Computed values

An O atom (of a hydroxyl; neighbours Ga at 1.94 Å (which has 6 O), Ga at 2.07 Å (5 O), Zn at 2.50 Å (5 O); H at 0.972 Å; 0.97 Å from the defect) at interstitial H (charge -1; as a hydroxyl; nearest metals Ga at 2.4 Å, Ga at 2.5 Å, Zn at 2.5 Å, Ga at 2.6 Å and In at 2.7 Å) in amorphous phase of InGaZnO$_4$ (3 K/ps quench) was studied in r2SCAN ΔSCF (remark: a learned potential made the glass; metals trap two of the electrons, and in HSE06 such forms are almost never as stable as charge +1; includes a lasting rearrangement of the glass; without the cell's charged background, about 0.2 eV higher per unit of positive charge), where its E$_B$(O 1s) − ⟨E$_B$(O 1s, defect-free film)⟩ equals 0.99 eV. Si(111), H-capped at every top Si atom, with Br in place of 7.8 H per nm² (A = 1.15 nm² per surface cell) was studied in r2SCAN+rVV10 (remark: from a provisional projection), where its pre-modification mean ICOHP of the Si-Si back bonds that survive, at surface Si that becomes bonded to 1 added Br equals -5.55 eV and its ⟨ICOHP⟩ of intact Si–Si backbonds, after modification, surface Si with 1 added Br equals -5.51 eV. an isolated pair of neutral He and Si atoms (lowest electronic state found, relative to the separate atoms) was studied in scalar-relativistic MP2 (remark: not checked against measurements), where its energy relative to the separated atoms at R = 1.2 Å equals 3.695 eV, its energy relative to the separated atoms at R = 1.3 Å equals 2.520 eV, its energy relative to the separated atoms at R = 1.4 Å equals 1.784 eV, its energy relative to the separated atoms at R = 1.5 Å equals 1.301 eV, its energy relative to the separated atoms at R = 1.6 Å equals 0.966 eV and its energy relative to the separated atoms at R = 1.8 Å equals 0.539 eV. Within scalar-relativistic r2SCAN, a pair of neutral He and Ar atoms in vacuum (lowest state found, positive when the dipole vector (− to +) points toward Ar) is found to have a μ(R = 2 Å) of -0.17 D, a μ(R = 2.2 Å) of -0.11 D, a μ(R = 2.4 Å) of -0.07 D, a μ(R = 2.6 Å) of -0.04 D and a μ(R = 2.8 Å) of -0.03 D. Within ωB97M-V/SMD//B3LYP-D4, the first TS of Si-O cleavage (SiO$_2$ cluster model Si(OH)F$_2$-OSiH$_3$, etching species F⁻, aqueous) (1 further explicit water, etchant at 1 mol/L, associative path; at this point: Si-F forms) is found to have a Wiberg bond order between the central Si and the leaving O of 0.75, a net atomic charge of the silicon centre from intrinsic atomic orbitals of 2.04 e, an IAO charge q(O) of the leaving atom of -1.02 e and a bond order (Wiberg) of the nascent Si–F bond of 0.10. Within r2SCAN+rVV10, the reaction [C6H4N3]* + Ru(tmm)(CO)3 → [C6H4N3]Ru(tmm)(CO)2* + CO (Ru(tmm)(CO)3 = tricarbonyl(trimethylenemethane)ruthenium) at a full inhibitor layer of benzotriazole (bound by benzotriazole + NH2* → C6H4N3* + NH3; 3.4 per nm²) on a-Si$_3$N$_4$ slab terminated by NH$_2$ (4.3 nm⁻²) and NH (4.3 nm⁻²) (slab cell with a surface area of 1.16 nm²) (remark: not checked against measurements; from a constrained structure, not a true saddle; its edge-sharing tetrahedra may be unusually reactive; one patch of a glass that a learned potential made; the slab has a lower form) is found to have an E$_{TS}$ relative to the separated reactants of 3.41 eV and an E$_a$ from the adsorbed state of 4.01 eV. SiHBr3 adsorbed on Mo/Si-terminated tetragonal MoSi2(110) was studied in rev-vdW-DF2, where its nearest surface Mo distance from adsorbate Br equals 2.70 Å, its shortest Si(adsorbate)–Si(surface) bond length equals 2.44 Å, its max. Br-Si bond length (adsorbate) equals 2.50 Å and its internal Si-H bond length of the adsorbate equals 1.50 Å. Within optB88-vdW//rev-vdW-DF2, surface-bound CH$_3$C on (001)-oriented, Mo/N-terminated beta-phase Mo$_2$N (remark: the same calculation in rev-vdW-DF2 missed its lab check) is found to have a formation energy relative to CH$_4$(g) and H$_2$(g) of 1.00 eV. Within HSE06 on r2SCAN geometries, a Zn atom (bonded to 4 O; 3.67 Å from the defect) at an O vacancy holding one H (charge -1; as H on metal; the missing O was bonded to 1 Ga and 3 Zn; nearest metals Ga at 1.5 Å, Zn at 1.7 Å, Zn at 1.8 Å, Zn at 2.0 Å and Ga at 3.3 Å) in gallium zinc oxide (amorphous, 1 Ga per 1 Zn) (remark: such values missed their lab check; a learned potential made the glass; metals trap two of the electrons, and in HSE06 such forms are almost never as stable as charge +1; the sign means little, as η is near 1) is found to have a ⁶⁷Zn NQCC (C_Q) of -21.3 MHz. Within ωB97M-V without VV10//ωB97X-D3(BJ), gaseous NCl2 (name: nitrogen dichloride) is found to have a μ$_{tot}$ of 0.74 D. Within CCSD(T)//ωB97X-D3(BJ), the gas-phase oxidative addition Ir(C2H4)Cp + H2O → IrH(C2H4)Cp(OH) (remark: the same calculation in ωB97M-V missed its lab check on transition metals' reaction enthalpies) is found to have a ΔH$_r$(T = 298 K) of -83.4 kJ mol⁻¹. S on As's site at the As core of the 30° Shockley partial in GaAs (space group F-43m) (Burgers vector 1/6⟨112⟩, line along ⟨110⟩, glide plane (111), core structure: glide set, with its core atoms paired along the line, one defect per 16.0 Å of line) was studied in r2SCAN meta-GGA (remark: this method missed its lab check in Si; includes the potential of a charged line, which depends on the cell), where its binding energy to the dislocation (positive = attractive) for a mid-gap Fermi level, charge state -1 at the core and +1 in the bulk equals 0.91 eV and its binding energy to the dislocation in charge state +1 (positive = attractive) equals 0.10 eV. Within r2SCAN meta-GGA, a Zn atom (bonded to 4 O; 3.58 Å from the defect) at interstitial H (charge -1; as a hydroxyl; nearest metals Ga at 2.3 Å, In at 2.7 Å, In at 2.7 Å, Zn at 3.1 Å and In at 3.2 Å) in amorphous multicomponent oxide with In, Ga and Zn cations in a mole ratio of 3:1:2 (remark: not checked against measurements; a learned potential made the glass; metals trap two of the electrons, and in HSE06 such forms are almost never as stable as charge +1; includes a lasting rearrangement of the glass; without the cell's charged background, about 0.2 eV higher per unit of positive charge; with the core hole its sign may differ) is found to have an initial-state contribution to the Zn 1s binding energy shift from the average over Zn atoms in the defect-free film of 0.10 eV and an initial-state ΔBE(Zn 1s) vs. the same atom without the defect of -0.11 eV. W at the Ir/SiO$_2$ coincidence phase boundary, (111) plane of Ir against the O-terminated (0001) plane of α-quartz SiO$_2$ (areal solute density 1/0.83 nm⁻², commensurate 13:4 surface cells, θ = 13.9°, ε(SiO$_2$) = -0.4%, -0.4%) was studied in r2SCAN meta-GGA (remark: not checked against measurements; an idealized interface, with no sites tried inside the SiO2; the partner has distorted), where its energy change on moving the solute from a substitutional site in bulk Ir to the most stable segregation site equals -1.37 eV. Within r2SCAN+rVV10, P42/nmc tetragonal ZrO$_2$, Cr on 18.8% of cation sites, compensating O vacancies on 4.69% of O sites (fully relaxed Zr$_{26}$Cr$_6$O$_{61}$ supercell, one special quasi-random structure) (remark: the tetragonal cell is distorted, and is tetragonal only on average) is found to have a mean Z* of Cr of 3.29 e, a mean Z* of Zr of 5.36 e and a mean Z* of O of -2.61 e. A surface N atom (bonded to 3 Ti, and to Hf of the adsorbate; level with the adsorbate-free surface's top heavy atom) beside the adsorbed product of the step N-H* + HfCl4 → N-HfCl3* + HCl on TiN(111) with a full NH adlayer extending the nitrogen sublattice (adsorbate coverage of 1.08 per nm²) was studied in r2SCAN on r2SCAN+rVV10 geometries (remark: an idealized termination; the product may have lower forms), where its Bader charge on N in the ground state equals -1.55 e and its N Bader charge (core-hole state, incl. hole charge) equals -1.35 e. One impact of a neutral 6.8 eV Xe atom on clean (111)-oriented platinum surface (target at 0 K, bombarded at 30° to the normal, line of incidence 1.73 and 1.21 Å from two Pt atoms in the top surface plane, depth zero at the highest host atom, negative on the vacuum side) was studied in r2SCAN molecular dynamics (remark: one trajectory, not a mean), where its distance from the projectile to the nearest atom at 119.4 fs equals 2.22 Å, its distance from the projectile to the nearest atom at 161.4 fs equals 2.81 Å, its distance from the projectile to the nearest atom at 197.4 fs equals 2.98 Å, its distance from the projectile to the nearest atom at 233.4 fs equals 3.27 Å, its distance from the projectile to the nearest atom at 305.4 fs equals 4.14 Å and its distance from the projectile to the nearest atom at 341.4 fs equals 4.67 Å. The reaction H2 → H* + H* (dissociative adsorption) on bare Cu(111) (0.88 nm² cell) was studied in rev-vdW-DF2//r2SCAN+rVV10 (remark: r2SCAN+rVV10 missed its lab check on barriers), where its activation barrier from the adsorbed state equals 0.56 eV, its E$_{TS}$ relative to separated reactants equals 0.53 eV, its barrier for the reverse reaction equals 0.58 eV and its overall energy barrier (largest rise from any state to a later one) equals 0.56 eV. Within r2SCAN-D4//ωB97X-D3(BJ), gas-phase abstraction from GeCl$_4$ by SiH$_3$ to form GeCl$_3$ and SiH$_3$Cl (remark: the same calculation in ωB97M-V missed its lab check on activation energies) is found to have an activation enthalpy ΔH‡ at 298 K for the doublet pathway from isolated reactants of 3.9 kJ mol⁻¹. Within r2SCAN+rVV10, adsorbed GaCl$_3$ on clean anatase-TiO$_2$(101) (coverage 0.86 × 10¹⁴ cm⁻², molecular state) (remark: not checked against measurements; counts from the monomer, though the vapour can be largely dimers) is found to have an E$_{ad}$ (negative values indicate attraction to the surface) of -2.23 eV. Within r2SCAN-D4//ωB97X-D3(BJ), dissociative ionization of gaseous SnCl$_2$(AsH$_3$) into SnCl(AsH$_3$) + Cl⁺ + 2 e⁻ by electron impact (remark: not checked against measurements) is found to have a reaction threshold energy from thermochemistry at 0 K of 17.00 eV. Within rev-vdW-DF2, one Al atom filling a single Ti vacancy 1.0 Å beneath the Si-terminated (111) facet of TiSi$_2$ (C54) (lattice constants ordered a < b < c) (remark: this method missed its lab check on pure metals; the clean surface is partly reconstructed) is found to have a substitution energy of Al for Ti relative to bulk Al and bulk Ti of 1.83 eV and a seg. energy (ref. like site at depth 4.7 Å, negative favors this site) of -1.12 eV. Within r2SCAN-D4//ωB97X-D3(BJ), gaseous PbH⁻ (triplet, anion of: lead monohydride) (remark: the singlet is spin-contaminated, so the true gap is probably about twice this) is found to have a singlet–triplet electronic energy gap (E$_S$ − E$_T$) of 0.21 eV. Within ωB97X-D3(BJ), gaseous TeCl(OEt)⁺ (doublet, cation of: chloro(ethoxo)tellurium) is found to have a Te–Cl separation of 2.246 Å, a Te–O separation of 1.857 Å and a chlorine–tellurium–oxygen angle of 102 deg. Within PBE0-D3(BJ)//ωB97X-D3(BJ), the gas-phase ion-pair formation e⁻ + Mo(EtCp)2H → Mo(EtCp)2⁺ + H⁻ + e⁻ (remark: not checked against measurements) is found to have a reaction threshold energy from thermochemistry at 0 K of 7.58 eV. Within harmonic transition-state theory on RPBE//rev-vdW-DF2, RuH(PF$_3$)$_4$(a) → RuH(PF$_3$)$_3$(a) + PF$_3$(a) at the Al-terminated RuAl(100) surface is found to have a log10 of the forward rate constant in s⁻¹ at 200 °C of -0.5, a log10 of the forward rate constant in s⁻¹ at 300 °C of 1.9 and a log10 of the forward rate constant in s⁻¹ at 400 °C of 3.5. Within CCSD(T)//ωB97X-D3(BJ), the gas-phase ion-pair formation e⁻ + iPr-fmd → (CH3)2CHNCHNC(CH3)2⁺ + H⁻ + e⁻ (parent molecule: the neutral radical of the N,N'-diisopropylformamidinato ligand) (remark: not checked against measurements) is found to have a reaction threshold energy from thermochemistry at 0 K of 8.94 eV. Within r2SCAN+rVV10, F$_2$ adsorbed on monolayer MoS$_2$ (freestanding) (coverage 0.72 × 10¹⁴ cm⁻², molecular state) (remark: at best metastable, as a reacted form is lower in r2SCAN+rVV10) is found to have an energy cost of deforming the surface to its adsorbed geometry of 0.00 eV, an adsorbate deformation energy of 0.00 eV, an E$_{int}$ between the deformed adsorbate and surface of -0.12 eV, a non-local dispersion part of the adsorption energy of -0.08 eV, an adsorption ΔZPE of 0.01 eV and a highest-frequency harmonic mode of the adsorbate of 999 cm-1. the (111) facet of NiSi$_2$, Si-terminated, with adsorbed Si atoms (lateral cell area: 1.15 nm²) was studied in RPBE//rev-vdW-DF2 (remark: not checked against measurements; at best metastable in rev-vdW-DF2), where its integral formation energy per adsorbate at 16.5 nm⁻², SiH$_4$(g)/H$_2$(g) references equals 0.31 eV. One S atom captured by the Ni monovacancy in NiSi (space group Pnma, no. 62) (S coordinated by 4 Si and 1 Ni, vacancy formation energy included, S referenced to S$_2$ gas and removed Ni to elemental Ni) was studied in PBEsol on rescaled r2SCAN geometries (remark: not checked against measurements), where its solution energy without ZPE correction equals 2.55 eV and its ΔE$_{sol}$ (with r2SCAN ZPE correction) equals 2.58 eV. Within HSE06-D3(BJ)//r2SCAN+rVV10, MoCl5 adsorbed on a full inhibitor layer of butylphosphonic acid (bound by BuPO3H2 + OH* → PC4H10O3* + H2O; 4.7 per nm²) on amorphous Ta$_2$O$_5$ surface with an OH density of 4.7 nm⁻² (slab cell with a surface area of 1.27 nm²) (remark: not checked against measurements; one patch of a glass that a learned potential made; the slab has a lower form) is found to have a ΔE$_{ads}$ for the molecularly adsorbed state (negative = stable) of -0.71 eV. Within HSE06 hybrid DFT, a Sb-for-Al substitution in Al$_7$BN$_8$ (space group Cm, no. 8) (chemically ordered alloy, 4b site, 4 N neighbors, mean bond length 1.90 Å) (remark: a charge may not be stable; the carriers may be the host's own; the host's gap may be too narrow) is found to have a (2−/3−) charge transition level above the VBM of 5.01 eV and a (2−/3−) charge transition level below the CBM of 0.04 eV.